First-principles data

monoclinic Al₂La₄O₉ (P2₁/c) (at 600 K) was studied in DFT (r2SCAN), where its lattice contribution to the thermal conductivity parallel to a equals 1.6 W/(m K), its κL along b equals 1.3 W/(m K) and its lattice thermal conductivity along the c axis equals 1.4 W/(m K).

Within r2SCAN+rVV10, monoclinic SrSb₂O₄ (C2/m) is found to have a mass-specific isochoric heat capacity at 298 K of 0.362 J/(g K).

Within r2SCAN and HSE06, Ag2Cr2SbS6 (C2/m) is found to have a wavenumber of the most intense infrared band of 309 cm-1, an IR intensity of the most intense mode of 585 km/mol, a sum of infrared (IR) band intensities of 2528 km/mol and a largest ωLO among the polar modes of 398 cm-1.

Within r2SCAN+SOC, tetragonal SnGa₄Sb₂Te (I-42m) (remark: The undoped crystal's own electrons and holes change the coefficient by 10 μV/K or more up to 10¹⁸ per cm³ at 600 K and up to 10¹⁹ at 900 K, and the second set's often at heavier doping and lower temperature too. Those values, of which some even have their sign reversed, hang on the gap, and on giving electrons and holes the same relaxation time. r2SCAN usually makes a gap too narrow. HSE06 gives these bands a gap of 0.63 eV) is found to have an intrinsic Seebeck coefficient along the a axis at 300 K of -354 μV/K, an intrinsic Seebeck coefficient along the a axis at 600 K of -217 μV/K, an intrinsic Seebeck coefficient along the a axis at 900 K of -190 μV/K, an intrinsic Seebeck coefficient along the c axis at 300 K of -353 μV/K, an intrinsic Seebeck coefficient along the c axis at 600 K of -206 μV/K and an intrinsic Seebeck coefficient along the c axis at 900 K of -176 μV/K.

P-type transport in monoclinic C₆H₂KN₃O₇ (P2₁/m) was studied in r2SCAN+SOC, where its max. power factor/τ (T = 300 K) equals 8.8 ×10¹⁰ W/(m K² s), its max. power factor/τ (T = 600 K) equals 13 ×10¹⁰ W/(m K² s) and its max. power factor/τ (T = 900 K) equals 14 ×10¹⁰ W/(m K² s).

Within r2SCAN+rVV10, MgHg2Se3 (Imm2) is found to have a V/N of 28 Å³/atom.

tetragonal GaIr₂Nb₂Sb (I-42d) (at 600 K) was studied in DFT (r2SCAN), where its median free path of the heat carriers equals 43 nm, its median group velocity of heat-carrying phonons equals 2.5 km s⁻¹ and its median relaxation time τ of the heat carriers equals 13 ps.

Electrons in LiInSi2O6 (C2/c) was studied in r2SCAN+SOC, where its Seebeck coefficient at 900 K and a carrier concentration of 1e+18 cm⁻³ equals -541 μV/K, its Seebeck coefficient at 900 K and a carrier concentration of 1e+19 cm⁻³ equals -344 μV/K and its Seebeck coefficient at 900 K and a carrier concentration of 1e+20 cm⁻³ equals -161 μV/K.